Computed values

formula; symmetry; theory; enthalpy of formation [eV/atom]
Mg3Ga2Te4O18; P321; r2SCAN meta-GGA; -1.72
CsGaAl₂As₂Te₂; P4₂/mmc; HSE06+D3; -0.68
LiSc₅Hf₂(AsO₄)₈; I4̄2m; r2SCAN meta-GGA; -2.37
Ho₂Cu₃ScO₆; P6₃/mcm; r2SCAN meta-GGA; -2.61
Li₂Ag₈Pb₅Mg₅S₂₀; I4̄; r2SCAN meta-GGA; -0.64
Cd2Be3Se4S; P1; r²SCAN+rVV10; -0.86
Ba₇Sr₁₆CaFe₁₆N₃₂; P1; r2SCAN meta-GGA; -0.67
ZnHfN₂; R3̄m; r2SCAN meta-GGA; -1.07
Co₄Ge₃As; Pm; r2SCAN meta-GGA; -0.12
tungsten monosulfide; P6₃/m; r²SCAN+D4; -0.37
ScZrCu₂As₃; P2₁/m; r2SCAN meta-GGA; -0.87
Sr2CaSiO5; P4/ncc; r2SCAN meta-GGA; -3.23
Sr7HgTa32O88; C2; r2SCAN meta-GGA; -3.16
CaZr2N3; P-3m1; r2SCAN meta-GGA; -1.84
Ti₁₁Si₆Te₂; Cmce; r2SCAN meta-GGA; -0.80
Ca2Sb2O7; Imma; HSE06 hybrid DFT; -2.18
Ba₄Mn₄MoO₃(PO₄)(P₂O₇)₃; P1; r²SCAN+U; -2.72
Ag₂InO₂; R3̄m; r2SCAN meta-GGA; -0.92
IrCuBe₄; F4̄3m; r2SCAN meta-GGA; -0.34
Ca3Pd15Bi2; P-6m2; r2SCAN meta-GGA; -0.43
Sc₃NbO; Pm3̄m; r2SCAN meta-GGA; -1.16
Cs8Pb7SnO12; Pm; HSE06 hybrid DFT; -1.22
AcSCl; Pnma; r²SCAN+rVV10; -2.74
calcium metatantalate; Pmc2₁; r2SCAN meta-GGA; -3.26